Calculated properties

crystal & space group & case & theory & result \\
\hline
SiC & P6$_{3}$mc, no. 186 & C recoil, 4H polytype, on one of the polytype's inequivalent sites, bonded to 4 Si, 192-atom cell at 0 K, kicked about 3° off [11-20], 36° from pointing at a bonded neighbour, on a line that passes 0.2 Å from the C atom 3.1 Å ahead & r2SCAN molecular dynamics & peak displacement of the struck atom (11.9 eV recoil) 1.31 Å; peak displacement of the struck atom (14.3 eV recoil) 1.53 Å; peak displacement of the struck atom (17.2 eV recoil) 1.87 Å; peak displacement of the struck atom (18.8 eV recoil) 2.26 Å; peak displacement of the struck atom (20.6 eV recoil) 2.94 Å \\
ordered Si$_{0.5}$Ge$_{0.5}$ & F-43m, no. 216 & Ge recoil, PKA bonded to 4 Si, 144-atom supercell, T = 0 K, recoil about 3° off [110] and 33° from the direction to a bonded neighbor, impact parameter 0.2 Å with the Ge atom 3.9 Å ahead & r2SCAN molecular dynamics & peak displacement of the struck atom (6.91 eV recoil) 1.70 Å; peak displacement of the struck atom (8.29 eV recoil) 1.96 Å; peak displacement of the struck atom (9.95 eV recoil) 2.20 Å; peak displacement of the struck atom (11.9 eV recoil) 2.47 Å; peak displacement of the struck atom (14.3 eV recoil) 2.76 Å; peak displacement of the struck atom (17.2 eV recoil) 3.07 Å \\